Calculations on substitutional Pb on the Sc site in Sc2InN3 [Immm] (substitution level 1/10) with LDA (remark: doubtful: it includes the strain energy of another functional's geometry) yield a substitution energy E_sub of 7.33 eV.